{"compound": "LuTaO4", "space_group": "P2/c", "method": "PET-MAD-S 1.6 (machine-learned potential)", "remark": "doubtful: this method may have relaxed the cell to another structure than the given one", "E − E(P-4m2) [meV atom⁻¹]": -176.8}